compound & symmetry & theory & remark & result \\
\hline
MoSr2O5 & P1 & DFT-r2SCAN & - & electron DOS mass mde 6.9 m0; Nc at 300 K 4.5e+20 cm^-3; energy offset of the second conduction band from the first 0.00 eV; valence-band hole effective mass 12 m0; density-of-states mass md* for holes 17 m0; VB effective density of states at 300 K 1.7e+21 cm^-3 \\
monoclinic Pm2O3 & - & DFT-r2SCAN & 4f levels left out & calculated min. direct gap 4.32 eV \\
Ca6MgIn & I4/mmm & DFT-r2SCAN & - & number of electrons in occupied 5s states per In atom 1.7; centroid of the occupied In 5s PDOS (EF = 0) -5.16 eV; number of electrons in occupied 5p states per In atom 3.8; centroid of the occupied In 5p PDOS (EF = 0) -1.26 eV \\
Sn2Pd4YLa & R-3m & DFT-r2SCAN & - & resistivity–mean free path product along the worst axis 17.1 ×10⁻¹⁶ Ω m² \\